Q: What does r²SCAN give for NiRhPt2 (space group I4/mmm, tetragonal)?
A: The sizes of spin moments (with spin-orbit coupling, Ni) is 0.94 μB, the sizes of spin moments (with spin-orbit coupling, Rh) is 0.81 μB, the sizes of spin moments (with spin-orbit coupling, Pt) is 0.33 μB and the net spin moment (with spin-orbit coupling) is 2.30 μB per formula unit.

Task: estimate the r²SCAN result for La2Rh2Sn3 (space group C2/m).
Answer: permittivity at 633 nm (ε1) 2.6 and permittivity at 633 nm (ε2) 20

Task: estimate the r²SCAN result for MgCu3 (space group I4/mmm, tetragonal).
Answer: mean Bader basin volume (Mg) 5.2 Å³ and mean Bader basin volume (Cu) 15.5 Å³

Q: What does r2SCAN shifted to the HSE06 gap give for Sr2AcSbO6 (space group P21/c)?
A: The refractive index at long wavelengths is 1.88, the electronic permittivity is 3.53, the refractive index at 589 nm is 1.91, the birefringence at long wavelengths is 0.018, the birefringence at 589 nm is 0.019 and the Abbe number is 45.

Task: estimate the r²SCAN result for RbCuH2 (space group Fddd, orthorhombic).
Answer: distance to the next valence band 0.03 eV

Task: estimate the r2SCAN+rVV10 shifted to the HSE06 gap result for BaAl2S4 (space group I422, tetragonal).
Answer: refractive index at 589 nm (across c) 2.10 and refractive index at 589 nm (along c) 2.14

Q: What does r²SCAN give for La3IrPd2Sn3 (space group P-62m, hexagonal)?
A: The states at Fermi level with spin-orbit coupling is 0.35 per eV per atom.

Task: estimate the r2SCAN+rVV10 shifted to the HSE06 gap result for Ba4AsH5 (space group C2/m, monoclinic).
Answer: refractive index at long wavelengths 2.25, electronic permittivity 5.07, refractive index at 589 nm 2.59, birefringence at long wavelengths 0.058, birefringence at 589 nm 0.164 and onset of direct absorption at 1 per μm 2.26 eV

Task: estimate the r²SCAN result for LaCo2BC (space group Cmcm, orthorhombic).
Answer: volume 12.8 Å³ per atom

Q: What does r2SCAN shifted to the HSE06 gap give for Rb2PdPoO6 (space group P-3m1, trigonal)?
A: The onset of direct absorption at 1 per μm is 3.53 eV, the calculated onset above band gap is 0.35 eV, the onset of direct absorption at 10 per μm is 3.94 eV, the direct absorption at 589 nm is 0.00 per μm and the efficiency of an ideal solar cell 0.5 μm thick by direct absorption is 1.2 %.

Task: estimate the HSE result for Rb3CePu2Te6 (space group C2/m, monoclinic).
Answer: calculated least direct gap 2.21 eV

Q: What does r²SCAN give for MgNi2In (space group P4/mmm, tetragonal)?
A: The electrons per atom (filled shells, Ni 3d) is 9.0, the band centre from the Fermi level (filled shells, Ni 3d) is -1.70 eV, the electrons per atom (filled shells, In 5s) is 1.3, the band centre from the Fermi level (filled shells, In 5s) is -6.60 eV, the electrons per atom (filled shells, In 5p) is 2.8 and the band centre from the Fermi level (filled shells, In 5p) is -3.64 eV.